At the BEEF-vdW level, tetragonal Ti₃Ru₄ in I4/mmm, tetragonal (in the unit cell of Ti₃Cu₄) shows a DOS near E_F (about ±0.2 eV) of 1.018 states/eV per atom. At the r2SCAN+D3(BJ) level, monoclinic Ta₂PdS₆ in C2/m, monoclinic ((001) plane strained biaxially by -1.5%) shows a DOS near E_F (about ±0.2 eV) of 0.115 states/eV per atom, a strain energy of 3.674 meV/atom and an avg. in-plane stress (+ = tension) of -2.011 GPa. According to TPSS, RbHgBr3 in Pm-3m has a DOS near E_F (about ±0.2 eV) of 0.164 states/eV per atom. According to DFT (r2SCAN), rhombohedral GeSi₇ in R-3m, rhombohedral ((0001) in-plane biaxial strain of +2.4%, no out-of-plane cell relaxation) has a DOS near E_F (about ±0.2 eV) of 0.431 states/eV per atom, a strain energy of 13.59 meV/atom and an avg. in-plane stress (+ = tension) of 3.995 GPa. At the DFT (PBEsol) level, omega-phase Ti (strained +2.4% in shear between [11-20] and [1-100]) shows a DOS near E_F (about ±0.2 eV) of 0.999 states/eV per atom, a ⟨v_F⟩ of 2.248 10⁵ m/s, a strain energy of 1.717 meV/atom and a shearing stress of 1.386 GPa. According to DFT-LDA, rhombohedral Ag₃Au₃Sn₂ in R3m, rhombohedral has a DOS near E_F (about ±0.2 eV) of 0.223 states/eV per atom. According to DFT-LDA, cubic V₃Fe in Pm-3n, cubic has a DOS near E_F (about ±0.2 eV) of 0.818 states/eV per atom. At the DFT (r2SCAN) level, cubic MnCo₂Pb in Fm-3m, cubic (in the unit cell of MnCo₂Sn) shows a DOS near E_F (about ±0.2 eV) of 0.455 states/eV per atom, a ⟨v_F⟩ of 4.988 10⁵ m/s, a degree of spin polarisation around E_F of 5.85 % and a maximum local spin moment of 3.482 μB. According to DFT (r2SCAN), cubic MnIrCoSn in F-43m, cubic has a DOS near E_F (about ±0.2 eV) of 0.300 states/eV per atom, a ⟨v_F⟩ of 6.192 10⁵ m/s, a degree of spin polarisation around E_F of 50.08 %, an arithmetic mean of the Voigt and Reuss shear moduli of 72.36 GPa, a VRH Young's modulus of 191.9 GPa and a C11 of 235.6 GPa. According to DFT-LDA, TiNi7 in P-6m2 (remark: doubtful) has a DOS near E_F (about ±0.2 eV) of 1.547 states/eV per atom. At the BLYP level, monoclinic CrRu₂ in C2/m, monoclinic ((001) plane strained biaxially by +1.2%) shows a DOS near E_F (about ±0.2 eV) of 1.066 states/eV per atom. At the LDA+SOC level, tetragonal NbPt₆Zn in P4/mmm, tetragonal shows a DOS near E_F (about ±0.2 eV) of 0.534 states/eV per atom.